Calculated properties

At the r²SCAN+D4 level, GaCuSiO4 (space group Cc, no. 9) ((001) plane strained biaxially by +0.5%) shows a mean electron mass of 1.05 m_e.
At the PBE level, HfSc3N4 (space group Pm-3m) (+1.5% uniaxial strain along [001]) shows a density of states within about 0.2 eV of the Fermi level of 0.150 states/eV per atom, an energy relative to the unstrained cell of 2.929 meV/atom and a uniaxial stress, positive in tension of 5.316 GPa.